Simulation summary

With r2SCAN meta-GGA, we obtain for Os2MnCoSn8 [P4212] (2 + 2 superlattice) a calculated energy band gap of 0.00 eV.